1. SiOCH, modeled as methylated amorphous SiO2 with 2.8 Si-CH3 and 1.4 OH per nm², reaction O-H* + RuCpEt(CO)2 → O-Ru(C5H5)(CO)2* + C2H6 (RuCpEt(CO)2 = dicarbonyl(cyclopentadienyl)(ethyl)ruthenium) at a full inhibitor layer of bis(dimethylamino)dimethylsilane (bound by SiMe2(NMe2)2 + H* → SiC4H12N* + C2H7N; 0.7 per nm²), slab cell with a surface area of 1.45 nm²: r2SCAN+rVV10 (remark: not checked against measurements; an unconfirmed saddle; one patch of a glass that a learned potential made; the slab may have a lower form) energy of the transition state with respect to the separated reactants 1.65 eV, E_TS − E_IS, with the adsorbed state as initial state (IS) 2.30 eV, increase in TS energy caused by the inhibitor, relative to the uninhibited surface, each at its best site 0.81 eV
2. amorphous Si3N4 with 4.3 NH2 and 4.3 NH per nm², reaction N-H* + Ru(EtCp)(dmpd) → N-Ru(EtCp)* + Hdmpd (Ru(EtCp)(dmpd) = (2,4-dimethylpentadienyl)(ethylcyclopentadienyl)ruthenium) at a full inhibitor layer of acetic acid (bound by AcOH + NH2* → C2H3O2* + NH3; 4.3 per nm²), less one molecule per cell,, 1.16 nm² cell: r2SCAN+rVV10 (remark: not checked against measurements; from a constrained structure, not a true saddle; its edge-sharing tetrahedra may be unusually reactive; one patch of a glass that a learned potential made; the slab has a lower form) energy of the transition state with respect to the separated reactants 2.16 eV, E_TS − E_IS, with the adsorbed state as initial state (IS) 3.17 eV, increase in TS energy caused by the inhibitor, relative to the uninhibited surface, each at its best site 1.85 eV